Mo (110), bare, HfCl4 adsorbed on a full inhibitor layer of acetylacetone (enol) (bound by Hacac → C5H7O2* + ½ H2; 3.3 per nm²), less one molecule per cell,, 1.54 nm² slab cell, gas phase at 10 Pa; transition-state theory on rev-vdW-DF2//r2SCAN+rVV10 (remark: not checked against measurements; with estimated vibrations); lg θeq for molecular adsorption at 250 °C, with no reactions considered -2.0
amorphous Ta2O5 with 4.7 OH per nm², dichlorobis(cyclopentadienyl)hafnium adsorbed, 1.27 nm² cell, gas at 10 Pa; transition-state theory on HSE06-D3(BJ)//r2SCAN+rVV10 (remark: not checked against measurements; one patch of a glass that a learned potential made; the slab has a lower form); lg θeq for molecular adsorption at 250 °C, with no reactions considered 0.0
clean C54-TiSi2(001) surface, Mo(C6H6)2 adsorbed, 1.57 nm² slab cell, gas phase at 10 Pa; transition-state theory on rev-vdW-DF2//r2SCAN+rVV10 (remark: not checked against measurements; a lower, reacted state exists; a structure isn't fully relaxed; the slab has a lower form); lg θeq for molecular adsorption at 250 °C, with no reactions considered -4.5
Co (0001), bare, HfCl4 adsorbed on a full inhibitor layer of butanal (bound by butanal → C4H7O* + ½ H2; 6.1 per nm²), less one molecule per cell,, 1.47 nm² slab cell, gas phase at 10 Pa; transition-state theory on optB88-vdW//r2SCAN+rVV10 (remark: not checked against measurements; the reference layer relaxed to a lower form; with estimated vibrations); lg θeq for molecular adsorption at 250 °C, with no reactions considered -10.4
amorphous SiO2 with 4.1 OH per 100 Å² of surface, tricarbonyl(2,3-dimethylbutadiene)ruthenium adsorbed on a full inhibitor layer of acetic acid (bound by AcOH + OH* → C2H3O2* + H2O; 3.4 per nm²), 1.45 nm² slab cell, gas phase at 10 Pa; transition-state theory on r2SCAN+rVV10 (remark: not checked against measurements; one patch of a glass that a learned potential made; the slab has a lower form; with estimated vibrations); lg θeq for molecular adsorption at 250 °C, with no reactions considered -7.9
bare TiN(100), tetrakis(dimethylamido)hafnium adsorbed on a full inhibitor layer of acetic acid (bound by AcOH → C2H3O2* + ½ H2; 5.6 per nm²), less one molecule per cell,, 1.78 nm² cell, gas at 10 Pa; transition-state theory on rev-vdW-DF2//r2SCAN+rVV10 (remark: not checked against measurements; its electronic state is in doubt; with estimated vibrations); lg θeq for molecular adsorption at 250 °C, with no reactions considered -6.8
amorphous TiO2 with 4.1 OH per 100 Å² of surface, tetrakis(dimethylamido)hafnium adsorbed, 1.46 nm² slab cell, gas phase at 10 Pa; transition-state theory on HSE06-D3(BJ)//r2SCAN+rVV10 (remark: not checked against measurements; one patch of a glass that a learned potential made); lg θeq for molecular adsorption at 250 °C, with no reactions considered 0.0
amorphous Si3N4 with 4.3×10¹⁴ cm⁻² NH2 and 4.3×10¹⁴ cm⁻² NH, tricarbonyl(1,3-cyclohexadiene)ruthenium adsorbed on a full inhibitor layer of acetylacetone (enol) (bound by Hacac + NH2* → C5H7O2* + NH3; 3.4 per nm²), 1.16 nm² slab cell, gas phase at 10 Pa; transition-state theory on HSE06-D3(BJ)//r2SCAN+rVV10 (remark: not checked against measurements; one patch of a glass that a learned potential made; the slab has a lower form; with estimated vibrations); lg θeq for molecular adsorption at 250 °C, with no reactions considered -9.0
Cu2O(100) with 5.6 bridging OH/nm² (model of native copper oxide), trimethoxy(propyl)silane adsorbed, 1.43 nm² slab cell, gas phase at 10 Pa; transition-state theory on rev-vdW-DF2//r2SCAN+rVV10 (remark: not checked against measurements); lg θeq for molecular adsorption at 250 °C, with no reactions considered -7.3
amorphous Al2O3 with 7.2 OH per 100 Å² of surface, AsH3 adsorbed, 1.11 nm² slab cell, gas phase at 10 Pa; transition-state theory on optB88-vdW//r2SCAN+rVV10 (remark: not checked against measurements; one patch of a glass that a learned potential made; the slab has a lower form); lg θeq for molecular adsorption at 250 °C, with no reactions considered -7.6
bare W(110), tricarbonyl(cycloheptatriene)molybdenum adsorbed on a full inhibitor layer of (dimethylamino)trimethylsilane (bound by SiMe3(NMe2) → SiC5H14N* + ½ H2; 2.0 per nm²), less one molecule per cell,, 1.48 nm² cell, gas at 10 Pa; transition-state theory on rev-vdW-DF2//r2SCAN+rVV10 (remark: not checked against measurements; the adsorbed molecule has taken so much charge that it has all but reacted; with estimated vibrations); lg θeq for molecular adsorption at 250 °C, with no reactions considered 0.0
clean p(2×2)-reconstructed Si0.5Ge0.5(100) surface with asymmetric dimers, (tert-butyl)phosphine adsorbed, 1.22 nm² slab cell, gas phase at 10 Pa; transition-state theory on rev-vdW-DF2//r2SCAN+rVV10 (remark: not checked against measurements; one random arrangement of the alloy); lg θeq for molecular adsorption at 250 °C, with no reactions considered -0.1
Ru (0001), bare, tricarbonyl(trimethylenemethane)ruthenium adsorbed on a full inhibitor layer of 2,2,6,6-tetramethyl-3,5-heptanedione (enol) (bound by Hthd → C11H19O2* + ½ H2; 1.9 per nm²), less one molecule per cell,, 1.57 nm² slab cell, gas phase at 10 Pa; transition-state theory on r2SCAN+rVV10 (remark: not checked against measurements; with estimated vibrations); lg θeq for molecular adsorption at 250 °C, with no reactions considered -1.8
amorphous HfO2 with 6.7 OH per 100 Å² of surface, AsH3 adsorbed, 1.19 nm² slab cell, gas phase at 10 Pa; transition-state theory on rev-vdW-DF2//r2SCAN+rVV10 (remark: not checked against measurements; one patch of a glass that a learned potential made); lg θeq for molecular adsorption at 250 °C, with no reactions considered -7.3
Cu (111), bare, (cyclopentadienyl)tris(dimethylamido)hafnium adsorbed on a full inhibitor layer of butanethiol (bound by BuSH → C4H9S* + ½ H2; 6.1 per nm²), 1.48 nm² slab cell, gas phase at 10 Pa; transition-state theory on rev-vdW-DF2//r2SCAN+rVV10 (remark: not checked against measurements; with estimated vibrations); lg θeq for molecular adsorption at 250 °C, with no reactions considered -11.7
Si(100)-(2×1), with one H on each dimer atom, HfI4 adsorbed, 1.18 nm² cell, gas at 10 Pa; transition-state theory on rev-vdW-DF2//r2SCAN+rVV10 (remark: not checked against measurements); lg θeq for molecular adsorption at 250 °C, with no reactions considered -10.1